Relaxed structures from a DFT study of GaEt3 adsorbed on hydroxylated monoclinic HfO2(001), with 7.6 bridging OH per nm²

They can include metastable forms and reference structures, such as a clean host or a free molecule. Learned potentials proposed many of the starting structures, and made any amorphous part.

A slab (C6GaH31Hf32O72), relaxed in r2SCAN+rVV10 with the first 36 atoms held:
142
Lattice="10.179 0 0 0 10.3684 0 0 0 32" pbc="T T F"
H 3.292 1.962 5
H 8.381 1.962 5.001
H 3.289 7.146 5
H 8.379 7.145 5
O 3.831 1.323 5.473
O 8.92 1.323 5.473
O 3.829 6.508 5.472
O 8.919 6.507 5.472
H 0.565 0.193 5.641
H 5.654 0.192 5.641
H 0.564 5.377 5.64
H 5.653 5.374 5.643
O 4.339 3.885 5.775
O 9.429 3.885 5.775
O 4.34 9.069 5.774
O 9.429 9.069 5.774
O 1.188 0.791 6.1
O 6.277 0.791 6.099
O 1.187 5.975 6.099
O 6.276 5.973 6.1
Hf 2.993 4.966 6.691
Hf 8.083 4.966 6.691
Hf 2.994 10.15 6.691
Hf 8.083 10.15 6.691
Hf 5.069 2.405 6.925
Hf 10.159 2.406 6.925
Hf 5.069 7.59 6.924
Hf 10.158 7.59 6.924
O 1.733 3.438 7.218
O 6.823 3.437 7.218
O 1.733 8.621 7.218
O 6.823 8.621 7.218
O 3.591 1.225 8.029
O 8.681 1.225 8.029
O 3.591 6.409 8.028
O 8.681 6.409 8.028
O 4.035 3.887 8.311
O 9.124 3.888 8.313
O 4.035 9.072 8.309
O 9.123 9.07 8.31
O 0.814 1.646 8.836
O 5.902 1.647 8.838
O 0.812 6.83 8.838
O 5.904 6.83 8.837
Hf 2.463 2.773 9.202
Hf 7.553 2.773 9.203
Hf 2.464 7.955 9.2
Hf 7.553 7.956 9.204
Hf 4.698 0.217 9.654
Hf 9.789 0.216 9.652
Hf 4.702 5.399 9.655
Hf 9.789 5.402 9.658
O 1.301 4.267 9.939
O 6.394 4.265 9.946
O 1.301 9.445 9.94
O 6.389 9.446 9.942
O 3.13 1.328 10.596
O 8.218 1.325 10.595
O 3.132 6.512 10.596
O 8.214 6.512 10.613
O 3.625 3.84 10.874
O 8.713 3.839 10.877
O 3.624 9.021 10.871
O 8.713 9.022 10.873
O 0.36 0.897 11.529
O 5.445 0.892 11.538
O 0.356 6.083 11.539
O 5.449 6.076 11.538
Hf 2.057 4.948 11.818
Hf 7.149 4.95 11.825
Hf 2.056 10.131 11.814
Hf 7.147 10.135 11.813
Hf 4.288 2.4 12.271
Hf 9.386 2.399 12.267
Hf 4.28 7.577 12.266
Hf 9.377 7.585 12.281
O 0.877 3.489 12.601
O 5.976 3.485 12.605
O 0.858 8.692 12.617
O 5.964 8.666 12.609
O 2.708 1.278 13.166
O 7.806 1.29 13.165
O 2.707 6.465 13.168
O 7.789 6.468 13.219
O 3.177 3.948 13.434
O 8.291 3.964 13.444
O 3.171 9.128 13.429
O 8.256 9.147 13.43
O 4.987 1.772 14.259
O 10.084 1.761 14.262
O 5 6.93 14.259
O 10.073 6.958 14.256
Hf 6.775 2.737 14.524
Hf 1.678 2.759 14.538
Hf 1.675 7.954 14.546
Hf 6.75 7.952 14.52
Hf 3.74 0.217 14.781
Hf 8.837 0.216 14.79
Hf 3.735 5.397 14.794
Hf 8.861 5.389 14.804
O 5.586 9.619 15.241
O 0.526 4.443 15.254
O 5.558 4.375 15.302
O 0.494 9.609 15.324
H 6.195 5.039 15.646
H 6.219 10.28 15.62
O 7.411 1.222 15.698
O 2.397 1.301 15.717
H 1.134 5.074 15.701
O 2.371 6.473 15.706
O 7.404 6.397 15.791
H 1.119 10.223 15.764
O 8.079 3.774 15.904
O 8.048 8.95 15.898
O 2.917 3.849 15.996
O 2.923 9.033 15.975
H 3.447 3.203 16.469
H 3.408 8.436 16.554
H 9.959 7.026 16.724
H 7.902 3.711 16.849
H 5.021 7.684 16.757
H 8.222 8.616 16.785
H 9.888 5.588 17.766
Ga 7.015 6.513 17.827
C 9.93 6.684 17.766
C 5.329 7.587 17.806
H 6.142 4.034 17.925
H 6.22 9.573 17.977
H 0.726 6.954 18.186
H 4.541 6.999 18.292
H 4.509 9.546 18.397
C 6.792 4.659 18.547
C 8.736 7.293 18.495
H 8.818 8.388 18.516
C 5.441 8.971 18.45
H 7.76 4.144 18.634
H 5.703 8.887 19.508
H 8.767 7.006 19.553
H 5.2 5.235 19.924
C 6.189 4.77 19.953
H 6.074 3.796 20.438
H 6.812 5.383 20.611

A slab (C6GaH31Hf32O72), relaxed in r2SCAN+rVV10 with the first 36 atoms held:
142
Lattice="10.179 0 0 0 10.3684 0 0 0 32" pbc="T T F"
H 3.292 1.962 5
H 8.381 1.962 5.001
H 3.289 7.146 5
H 8.379 7.145 5
O 3.831 1.323 5.473
O 8.92 1.323 5.473
O 3.829 6.508 5.472
O 8.919 6.507 5.472
H 0.565 0.193 5.641
H 5.654 0.192 5.641
H 0.564 5.377 5.64
H 5.653 5.374 5.643
O 4.339 3.885 5.775
O 9.429 3.885 5.775
O 4.34 9.069 5.774
O 9.429 9.069 5.774
O 1.188 0.791 6.1
O 6.277 0.791 6.099
O 1.187 5.975 6.099
O 6.276 5.973 6.1
Hf 2.993 4.966 6.691
Hf 8.083 4.966 6.691
Hf 2.994 10.15 6.691
Hf 8.083 10.15 6.691
Hf 5.069 2.405 6.925
Hf 10.159 2.406 6.925
Hf 5.069 7.59 6.924
Hf 10.158 7.59 6.924
O 1.733 3.438 7.218
O 6.823 3.437 7.218
O 1.733 8.621 7.218
O 6.823 8.621 7.218
O 3.591 1.225 8.029
O 8.681 1.225 8.029
O 3.591 6.409 8.028
O 8.681 6.409 8.028
O 4.034 3.888 8.313
O 9.125 3.887 8.311
O 4.034 9.07 8.31
O 9.124 9.072 8.309
O 0.813 1.647 8.838
O 5.903 1.646 8.835
O 0.814 6.83 8.838
O 5.901 6.831 8.838
Hf 2.463 2.773 9.203
Hf 7.552 2.773 9.201
Hf 2.463 7.956 9.204
Hf 7.553 7.955 9.2
Hf 4.7 0.215 9.653
Hf 9.788 0.217 9.654
Hf 4.699 5.402 9.658
Hf 9.792 5.399 9.655
O 1.305 4.265 9.946
O 6.39 4.266 9.939
O 1.3 9.446 9.941
O 6.39 9.445 9.94
O 3.128 1.325 10.595
O 8.22 1.328 10.596
O 3.124 6.512 10.613
O 8.221 6.511 10.596
O 3.623 3.839 10.877
O 8.714 3.84 10.873
O 3.623 9.022 10.873
O 8.713 9.021 10.871
O 0.355 0.891 11.538
O 5.449 0.896 11.529
O 0.359 6.076 11.539
O 5.446 6.083 11.539
Hf 7.146 4.947 11.818
Hf 2.06 4.95 11.825
Hf 2.057 10.135 11.813
Hf 7.146 10.131 11.814
Hf 4.296 2.398 12.267
Hf 9.378 2.4 12.271
Hf 4.287 7.585 12.281
Hf 9.369 7.576 12.265
O 0.887 3.484 12.604
O 5.966 3.488 12.6
O 0.874 8.665 12.608
O 5.947 8.692 12.617
O 2.716 1.29 13.165
O 7.797 1.278 13.166
O 2.699 6.468 13.219
O 7.796 6.465 13.168
O 8.266 3.948 13.433
O 3.201 3.964 13.444
O 3.166 9.147 13.429
O 8.26 9.128 13.429
O 4.994 1.76 14.261
O 10.076 1.772 14.259
O 10.088 6.931 14.259
O 4.983 6.958 14.256
Hf 1.685 2.737 14.524
Hf 6.767 2.758 14.537
Hf 1.659 7.952 14.519
Hf 6.764 7.954 14.546
Hf 3.747 0.215 14.79
Hf 8.829 0.217 14.78
Hf 3.771 5.39 14.805
Hf 8.824 5.397 14.793
O 0.497 9.62 15.239
O 0.467 4.375 15.299
O 5.615 4.442 15.252
O 5.583 9.608 15.325
H 1.104 5.04 15.641
H 1.129 10.281 15.619
O 2.321 1.221 15.698
O 7.486 1.301 15.717
H 6.222 5.072 15.702
O 7.46 6.473 15.706
O 2.311 6.396 15.79
H 6.208 10.222 15.765
O 2.987 3.774 15.905
O 2.958 8.948 15.898
O 8.006 3.849 15.995
O 8.012 9.034 15.974
H 8.536 3.203 16.468
H 8.496 8.437 16.555
H 4.866 7.003 16.723
H 2.805 3.715 16.849
H 10.11 7.691 16.752
H 3.135 8.611 16.783
H 4.777 5.559 17.757
Ga 1.916 6.509 17.825
C 4.831 6.655 17.764
C 0.238 7.594 17.801
H 1.03 4.034 17.908
H 1.141 9.576 17.971
H 5.808 6.912 18.186
H 9.625 7.011 18.288
C 0.357 8.978 18.444
H 9.607 9.559 18.387
C 1.675 4.655 18.54
C 3.643 7.273 18.495
H 3.734 8.367 18.516
H 2.64 4.136 18.637
H 0.615 8.895 19.502
H 3.672 6.984 19.552
C 1.056 4.767 19.939
H 0.069 5.234 19.898
H 0.933 3.793 20.421
H 1.672 5.378 20.603

A slab (C6GaH31Hf32O72), relaxed in r2SCAN+rVV10 with the first 36 atoms held:
142
Lattice="10.179 0 0 0 10.3684 0 0 0 32" pbc="T T F"
H 3.292 1.962 5
H 8.381 1.962 5.001
H 3.289 7.146 5
H 8.379 7.145 5
O 3.831 1.323 5.473
O 8.92 1.323 5.473
O 3.829 6.508 5.472
O 8.919 6.507 5.472
H 0.565 0.193 5.641
H 5.654 0.192 5.641
H 0.564 5.377 5.64
H 5.653 5.374 5.643
O 4.339 3.885 5.775
O 9.429 3.885 5.775
O 4.34 9.069 5.774
O 9.429 9.069 5.774
O 1.188 0.791 6.1
O 6.277 0.791 6.099
O 1.187 5.975 6.099
O 6.276 5.973 6.1
Hf 2.993 4.966 6.691
Hf 8.083 4.966 6.691
Hf 2.994 10.15 6.691
Hf 8.083 10.15 6.691
Hf 5.069 2.405 6.925
Hf 10.159 2.406 6.925
Hf 5.069 7.59 6.924
Hf 10.158 7.59 6.924
O 1.733 3.438 7.218
O 6.823 3.437 7.218
O 1.733 8.621 7.218
O 6.823 8.621 7.218
O 3.591 1.225 8.029
O 8.681 1.225 8.029
O 3.591 6.409 8.028
O 8.681 6.409 8.028
O 4.033 3.888 8.314
O 9.126 3.888 8.312
O 4.035 9.071 8.307
O 9.123 9.071 8.31
O 0.814 1.645 8.834
O 5.903 1.647 8.837
O 0.816 6.827 8.837
O 5.9 6.832 8.839
Hf 2.461 2.774 9.203
Hf 7.553 2.773 9.202
Hf 2.466 7.954 9.201
Hf 7.553 7.955 9.201
Hf 4.7 0.215 9.651
Hf 9.786 0.217 9.652
Hf 4.701 5.401 9.659
Hf 9.793 5.4 9.657
O 6.394 4.268 9.937
O 1.296 9.44 9.94
O 6.39 9.446 9.94
O 1.303 4.264 9.95
O 3.129 1.327 10.591
O 8.217 1.327 10.597
O 3.124 6.509 10.615
O 8.221 6.511 10.598
O 3.623 3.841 10.88
O 8.717 3.837 10.876
O 3.622 9.016 10.863
O 8.709 9.022 10.873
O 0.362 0.9 11.524
O 5.443 0.893 11.534
O 0.36 6.084 11.544
O 5.447 6.076 11.54
Hf 2.057 4.95 11.832
Hf 7.152 4.948 11.82
Hf 2.06 10.137 11.801
Hf 7.141 10.128 11.818
Hf 4.299 2.408 12.266
Hf 9.38 2.395 12.269
Hf 4.28 7.575 12.278
Hf 9.362 7.579 12.272
O 0.889 3.477 12.604
O 5.981 3.482 12.592
O 0.849 8.701 12.624
O 5.942 8.679 12.611
O 2.72 1.287 13.158
O 7.806 1.276 13.166
O 2.686 6.47 13.223
O 7.793 6.463 13.173
O 8.279 3.951 13.444
O 3.171 9.139 13.403
O 8.249 9.128 13.433
O 3.196 3.974 13.454
O 10.105 1.728 14.255
O 5.003 1.774 14.253
O 4.971 6.944 14.268
O 10.064 6.957 14.269
Hf 1.689 2.739 14.522
Hf 6.78 2.752 14.525
Hf 6.748 7.945 14.547
Hf 1.653 7.966 14.508
Hf 3.771 0.211 14.755
Hf 8.835 0.2 14.79
Hf 3.736 5.41 14.845
Hf 8.818 5.409 14.814
O 0.471 4.357 15.258
O 5.567 4.384 15.256
O 5.611 9.628 15.295
O 0.484 9.592 15.353
O 2.414 1.264 15.711
O 7.492 1.286 15.715
H 6.17 4.989 15.737
O 7.419 6.459 15.704
H 1.128 10.255 15.69
H 6.23 10.25 15.734
H 1.057 4.952 15.765
O 2.264 6.453 15.781
O 2.993 8.961 15.843
O 2.903 3.83 15.991
O 7.984 3.842 15.998
O 8.025 9.007 15.983
H 3.411 3.193 16.499
H 8.51 3.203 16.484
H 8.532 8.378 16.502
H 2.85 8.854 16.792
H 4.939 6.167 16.886
H 9.904 6.38 16.921
Ga 2.508 6.508 17.838
H 1.088 4.321 17.885
C 4.47 6.097 17.884
H 8.983 5.333 18.017
C 9.861 5.981 17.952
H 1.371 8.936 17.991
H 4.42 3.924 18.168
C 1.002 5.31 18.342
H 3.93 9.497 18.29
H 4.938 6.954 18.383
H 5.992 4.642 18.503
C 4.913 4.809 18.576
H 9.658 6.862 18.568
C 2.068 8.341 18.597
C 3.239 9.204 19.088
H 1.015 5.149 19.425
H 1.466 8.056 19.469
H 4.656 4.839 19.637
H 2.903 10.126 19.57
H 3.843 8.658 19.816

A slab (C6GaH31Hf32O72), relaxed in r2SCAN+rVV10 with the first 36 atoms held:
142
Lattice="10.179 0 0 0 10.3684 0 0 0 32" pbc="T T F"
H 3.292 1.962 5
H 8.381 1.962 5.001
H 3.289 7.146 5
H 8.379 7.145 5
O 3.831 1.323 5.473
O 8.92 1.323 5.473
O 3.829 6.508 5.472
O 8.919 6.507 5.472
H 0.565 0.193 5.641
H 5.654 0.192 5.641
H 0.564 5.377 5.64
H 5.653 5.374 5.643
O 4.339 3.885 5.775
O 9.429 3.885 5.775
O 4.34 9.069 5.774
O 9.429 9.069 5.774
O 1.188 0.791 6.1
O 6.277 0.791 6.099
O 1.187 5.975 6.099
O 6.276 5.973 6.1
Hf 2.993 4.966 6.691
Hf 8.083 4.966 6.691
Hf 2.994 10.15 6.691
Hf 8.083 10.15 6.691
Hf 5.069 2.405 6.925
Hf 10.159 2.406 6.925
Hf 5.069 7.59 6.924
Hf 10.158 7.59 6.924
O 1.733 3.438 7.218
O 6.823 3.437 7.218
O 1.733 8.621 7.218
O 6.823 8.621 7.218
O 3.591 1.225 8.029
O 8.681 1.225 8.029
O 3.591 6.409 8.028
O 8.681 6.409 8.028
O 4.034 3.887 8.312
O 9.123 3.887 8.313
O 4.034 9.071 8.315
O 9.123 9.072 8.313
O 0.814 1.645 8.835
O 5.905 1.641 8.834
O 0.814 6.829 8.836
O 5.905 6.827 8.832
Hf 2.463 2.772 9.202
Hf 7.552 2.771 9.203
Hf 2.462 7.956 9.204
Hf 7.551 7.957 9.202
Hf 4.7 0.218 9.657
Hf 9.79 0.218 9.656
Hf 4.699 5.403 9.654
Hf 9.789 5.4 9.655
O 1.297 4.258 9.946
O 6.386 4.256 9.948
O 1.303 9.449 9.944
O 6.386 9.44 9.95
O 3.131 1.328 10.595
O 8.221 1.327 10.6
O 3.13 6.512 10.595
O 8.219 6.513 10.597
O 3.622 3.842 10.875
O 8.711 3.838 10.879
O 3.623 9.025 10.889
O 8.711 9.025 10.878
O 0.364 0.899 11.537
O 5.455 0.907 11.533
O 0.357 6.08 11.534
O 5.453 6.091 11.531
Hf 2.056 4.949 11.821
Hf 7.144 4.945 11.821
Hf 2.058 10.132 11.823
Hf 7.144 10.13 11.826
Hf 4.292 2.407 12.265
Hf 9.373 2.394 12.275
Hf 4.291 7.581 12.277
Hf 9.37 7.58 12.264
O 0.861 3.502 12.627
O 5.949 3.514 12.629
O 0.874 8.67 12.601
O 5.952 8.691 12.63
O 2.723 1.286 13.161
O 7.798 1.274 13.177
O 2.716 6.465 13.164
O 7.798 6.459 13.171
O 8.261 3.941 13.444
O 3.172 3.953 13.439
O 8.268 9.127 13.446
O 3.175 9.131 13.474
O 4.998 1.766 14.26
O 10.083 1.755 14.266
O 4.995 6.941 14.275
O 10.085 6.938 14.253
Hf 1.67 2.757 14.535
Hf 1.652 7.935 14.526
Hf 6.779 7.935 14.548
Hf 6.772 2.761 14.554
Hf 3.759 0.241 14.785
Hf 8.834 0.215 14.806
Hf 3.743 5.394 14.804
Hf 8.835 5.391 14.796
O 0.478 4.394 15.333
O 5.566 4.386 15.346
O 0.509 9.583 15.294
O 5.574 9.565 15.319
O 2.332 1.23 15.684
O 7.49 1.303 15.724
O 2.36 6.468 15.687
O 7.505 6.483 15.723
H 1.121 10.256 15.675
H 1.1 5.001 15.786
H 6.168 4.965 15.852
H 6.167 10.124 15.858
O 2.912 3.819 15.98
O 8.006 3.852 16.004
O 8.008 9.036 16.002
H 3.687 8.319 16.14
O 3.006 9.004 16.065
H 3.427 3.223 16.533
H 8.517 3.213 16.507
H 8.495 8.417 16.553
H 4.69 1.513 16.927
H 4.737 6.939 16.93
H 0.585 1.073 17.393
H 0.424 8.903 17.876
C 4.497 1.513 18.011
C 4.718 6.858 18.031
H 3.565 2.063 18.169
Ga 2.884 9.233 18.236
H 4.938 5.808 18.258
H 2.585 6.68 18.319
H 5.338 9.925 18.332
C 0.372 0.643 18.377
H 5.318 2.096 18.441
H 5.575 7.446 18.37
H 9.465 0.662 18.527
C 0.955 9.606 18.53
C 4.418 0.099 18.581
C 3.398 7.342 18.631
H 0.809 1.336 19.101
H 0.755 9.245 19.547
H 4.428 0.171 19.677
H 3.46 7.252 19.722
